crystal & space group & method & result & measured \\
\hline
β-Al2Te3 & P21/c & HSE & calculated E$_g$^dir 2.54 eV; calculated band-gap energy (incl. SOC) 2.29 eV; calculated min. direct gap (incl. SOC) 2.39 eV & Al2Te3 (hexagonal, P63mc): band gap = 2.3 eV; Al2Te3 (wurtzite, P63mc): optical gap = 2.2 eV (300 K) \\
La$_4$BBrCl$_4$ & C2/m & r²SCAN+rVV10 & V$_{zz}$(B) -0.13 ×10²¹ V/m²; quadrupole asymmetry parameter for boron 0.45; magnitude of C$_Q$(B) 0.128 MHz; highest NQR transition frequency for B 0.066 MHz; V$_{zz}$(Br) -7.64 ×10²¹ V/m²; quadrupole asymmetry parameter for bromine 0.06 & - \\
RbBeGaBr$_4$ & P2$_1$/m & r²SCAN+rVV10 & centre of gravity of the occupied Br 4p states with respect to the top of the valence band -2.13 eV & - \\
Cu12ZnGe3 & P4/mmm & r²SCAN & d$_{NN}$(Cu–Cu) 2.57 Å; closest Cu–Zn contact distance 2.57 Å; closest Cu–Ge contact distance 2.58 Å & - \\
GaMnCu$_{2}$Te$_{4}$ & No. 121 & r²SCAN+rVV10 & closest Cu–Te contact distance 2.55 Å; closest Ga–Te contact distance 2.63 Å; closest Mn–Te contact distance 2.67 Å & - \\
Hf$_2$TiPd$_4$As$_4$ & Pm & r²SCAN & Hf-5d N(E$_F$) per eV per Hf atom 0.17; Ti-3d N(E$_F$) per eV per Ti atom 0.40; Pd-4d N(E$_F$) per eV per Pd atom 0.074; As-4s N(E$_F$) per eV per As atom 0.005; As-4p N(E$_F$) per eV per As atom 0.073 & - \\
KCrP$_2$Se$_4$S$_3$ & C2 & r²SCAN+rVV10 & calculated band gap E$_g$ 1.91 eV & - \\
Cs$_2$Er$_2$NpS$_6$ & C2/m & r²SCAN+rVV10 & total magnetic moment μ$_{tot}$ excluding 4f electrons 0.00 μB per formula unit & - \\
Sr$_2$RhPdAl$_6$ & R-3m & r²SCAN & unscreened Drude plasma energy 2.61 eV; lowest bare plasma energy over all polarisations 2.56 eV; energy of the lowest-lying plasmon 12.93 eV; solar absorptance of an opaque sample 45 %; luminous transmittance T$_{lum}$ for a 10 nm thin film 23 %; width of the hyperbolic frequency range 0.00 eV & - \\
C14 YOs2 & P63/mmc & r²SCAN & volume per atom 17.9 Å^3/atom & - \\
PdAg & P-6m2 & r²SCAN & per-atom electron population of the occupied Pd(4d) states 9.4; occupied Pd 4d band center relative to the Fermi level -2.12 eV; per-atom electron population of the occupied Ag(4d) states 9.9; occupied Ag 4d band center relative to the Fermi level -4.43 eV & - \\
Ni$_2$RhB & Cmcm & r²SCAN & width of the hyperbolic frequency range 0.00 eV; mean imaginary part of the interband dielectric function from 800 to 2500 nm 67 & - \\